Simulation summary

| crystal | symmetry | case | theory | remark | result | experiment |
|---|---|---|---|---|---|---|
| VS₂ (vanadium disulfide) | P-3m1, #164 | - | PBE+D3(BJ) | - | density of states within about 0.2 eV of the Fermi energy 0.684 states/eV per atom; Fermi velocity averaged over the Fermi surface 3.409 10⁵ m/s | - |
| WGeSi | P4/nmm | (100) surface, 8.1 Å film | PBEsol | - | density of states within about 0.2 eV of the Fermi energy 0.559 states/eV per atom | - |
| MoW₂Si₆ (1 0 0) surface | C2/m, #12 | d_slab = 7.8 Å | PBEsol | - | density of states within about 0.2 eV of the Fermi energy 0.574 states/eV per atom | - |
| W₅Ta (1 0 0) surface | P2/m, #10 | d_slab = 10.9 Å | optB88-vdW | - | density of states within about 0.2 eV of the Fermi energy 0.768 states/eV per atom | - |
| rock salt lanthanum phosphide (1 1 0) surface | - | d_slab = 12.7 Å | LDA+SOC | doubtful | density of states within about 0.2 eV of the Fermi energy 0.194 states/eV per atom | - |
| rock-salt ZrN | Fm-3m | (110) surface, 8.1 Å film | PBEsol | - | density of states within about 0.2 eV of the Fermi energy 0.516 states/eV per atom | - |
| BiAuTe₄ (1 0 0) surface | P2/m, #10 | d_slab = 5.9 Å | PBEsol | - | density of states within about 0.2 eV of the Fermi energy 0.788 states/eV per atom | - |
| Hf₂CN (0 1 0) surface | Pmmn, #59 | d_slab = 4.5 Å | LDA | - | density of states within about 0.2 eV of the Fermi energy 0.311 states/eV per atom | - |
| PdNiSi2 | Pmn21 | (010) surface, 16.1 Å film | PBEsol | - | density of states within about 0.2 eV of the Fermi energy 0.396 states/eV per atom | - |
| hexagonal close-packed strontium | - | - | PBEsol | - | density of states within about 0.2 eV of the Fermi energy 1.529 states/eV per atom; Fermi velocity averaged over the Fermi surface 2.343 10⁵ m/s | - |
| Ta2Se | P4/nmm | (100) surface, 6.7 Å film | rev-vdW-DF2 | - | density of states within about 0.2 eV of the Fermi energy 0.931 states/eV per atom | - |
| In₃PSb₂ | P3m1, #156 | - | PBE | - | density of states within about 0.2 eV of the Fermi energy 0.051 states/eV per atom | - |
| Ni2GeSi | Pmn21 | (100) surface, 6.7 Å film | PBEsol | - | density of states within about 0.2 eV of the Fermi energy 0.424 states/eV per atom | - |
| GaMnNi₂ | I4/mmm, #139 | - | vdW-DF-C09 | - | density of states within about 0.2 eV of the Fermi energy 0.470 states/eV per atom; Fermi velocity averaged over the Fermi surface 4.254 10⁵ m/s; spin polarization P close to the Fermi level 3.81 %; max. atomic spin moment m_s 3.076 μ_B | GaMnNi2 (L2_1, Fm-3m): ordered moment 2.74 μB (for Mn, extrapolated to 0 K, polarised neutron scattering) |
| NiCo₂Fe₃ (11-20) surface | P-3m1, #164 | d_slab = 8.0 Å | r2SCAN+rVV10 | - | density of states within about 0.2 eV of the Fermi energy 0.570 states/eV per atom; spin polarization P close to the Fermi level -49.89 %; max. atomic spin moment m_s 3.210 μ_B | - |
| GaAl | R-3m | (10-10) surface, 10.1 Å film | optB86b-vdW | doubtful | density of states within about 0.2 eV of the Fermi energy 0.349 states/eV per atom | - |
| rhombohedral bismuth | - | - | optB88-vdW | doubtful | density of states within about 0.2 eV of the Fermi energy 0.046 states/eV per atom | - |
| rutile osmium dioxide | - | - | r2SCAN+rVV10 | - | density of states within about 0.2 eV of the Fermi energy 0.378 states/eV per atom | - |
| NbS₂ (niobium disulfide) | P6₃mc, #186 | sheet, 3-layer-thick film | LDA (VWN) | - | density of states within about 0.2 eV of the Fermi energy 0.579 states/eV per atom | - |
| Cu₄Pt (0 0 1) surface | Immm, #71 | d_slab = 13.2 Å | r2SCAN | - | density of states within about 0.2 eV of the Fermi energy 0.388 states/eV per atom | - |
| CrTiP | P-62m, #189 | - | r2SCAN | - | density of states within about 0.2 eV of the Fermi energy 0.505 states/eV per atom | - |
| Ge₂WCrTe₆ | R3, #146 | sheet, 1-layer | PBE+D3(BJ) | doubtful | density of states within about 0.2 eV of the Fermi energy 0.758 states/eV per atom; spin polarization P close to the Fermi level -9.82 % | - |
| 4H-Ag | P63/mmc | - | WC | - | density of states within about 0.2 eV of the Fermi energy 0.280 states/eV per atom; Fermi velocity averaged over the Fermi surface 13.53 10⁵ m/s | - |
| Pd2GeSi | P21/m | (001) surface, 12.6 Å film | PBE | - | density of states within about 0.2 eV of the Fermi energy 0.425 states/eV per atom | - |